Sc5Sn3 on CdS(000-1) by r2SCAN with HSE06 band edges (remark: this method failed its lab check) -> ΦBn -0.01 eV, ΦBp 2.17 eV
Fm-3m YB12(111) on Fd-3m LaRh2(111) by r2SCAN+rVV10 -> work of separation W_sep 4.43 J m-2, closest atomic contact across the interface 2.33 Å, work function difference (YB12 minus LaRh2) 2.81 eV